InGaZnO4 (amorphous), Ga atom (bonded to 4 O; 3.49 Å from the defect) at an O vacancy holding one H (charge -1; as H on metal; the missing O was bonded to 1 Ga and 2 Zn; nearest metals Ga at 1.8 Å, Zn at 2.1 Å, In at 2.5 Å, Zn at 3.0 Å and Zn at 3.4 Å); LAK on r2SCAN geometries (remark: such values missed their lab check; a learned potential made the glass; metals trap two of the electrons, and in HSE06 such forms are almost never as stable as charge +1; includes a lasting rearrangement of the glass; the sign means little, as η is near 1); ⁷¹Ga quadrupolar coupling constant C_Q: 13.6 MHz